Calculated properties

We ran r²SCAN with HSE06 band edges on La on Ba's site in Ba2(BO3)Br in P-3m1 (site 2d at 1/3 2/3 0.07) (remark: further charges may be stable) and found that its unpaired electrons (charge +1) is 0.00 and its unpaired electrons (charge 0) is 1.
We ran r²SCAN+rVV10 on LiBiO2 in Ibam, #72 and found that its layer thickness between outermost nuclei is 5.89 Å, its layer spacing in the crystal is 9.07 Å and its shortest contact between layers is 3.17 Å.
We ran r²SCAN with HSE06 band edges on the Li interstitial (Li_i) in sodium tetrahydroborate in P4_2/nmc, #137 (chemical potential limit: equilibrium with host decomposition phases) (remark: further charges may be stable) and found that its formation energy with Fermi level in mid gap is 0.05 eV.
We ran r²SCAN+rVV10 with HSE06 band edges on Sb on the Bi site (SbBi) in bismuth pentafluoride in I4/m, #87 and found that its transition level above valence band (+1/0) is 1.39 eV and its transition level below conduction band (+1/0) is 2.72 eV.